Computed values

| crystal | space group | system | functional | electronic density of states near the Fermi level (within about 0.2 eV) [states/eV per atom] | near-E_F spin polarization [%] | maximum local spin moment [μ_B] |
|---|---|---|---|---|---|---|
| Hf2WTiO8 | Imm2 | (010) slab, 10.1 Å slab | DFT (LDA) | 0.462 | 1.13 | 0.124 |